Calculations on a F-on-O substitution (4-fold site) in V2Mg2O7 in C2/m, No. 12 (1 in 21) with PBEsol (remark: doubtful) yield a computed widest gap near the Fermi level of 2.452 eV.
Calculations on As substituting for Ta in KTaO3 in Pm-3m (25% As) with GW (G0W0@PBE) yield a computed widest gap near the Fermi level of 3.440 eV and a computed gap between filled and empty levels of 3.440 eV. Measurements on undoped KTaO3 (perovskite, Pm-3m) find a band gap of 3.5 eV (approximate).
Calculations on P substituting for O (site 5 of 8) in BaHf2O5 in C2/m (1 in 30) with DD-RSH-CAM (remark: doubtful) yield a computed widest gap near the Fermi level of 2.820 eV.
With HSEsol, we obtain for U2RbKO6 in Fm-3m, No. 225 (remark: doubtful) a computed widest gap near the Fermi level of 3.283 eV.